Zr5As2Te4 (R-3m, no. 166); r²SCAN; WF of the most easily formed facet in its most stable termination: 5.00 eV